[r2SCAN+rVV10] Mo(C6H6)2 on the 0.25 ML hcp-O (2×2) precovered Ru(0001) surface, not dissociated, surface concentration 0.99E14 cm-2 (remark: at best metastable, as a reacted form is lower in r2SCAN+rVV10): d_min(H_ads-Ru_surf) = 2.41 Å, largest Δr(Mo–C) upon adsorption = 0.015 Å, largest Δr(C–H) upon adsorption = 0.010 Å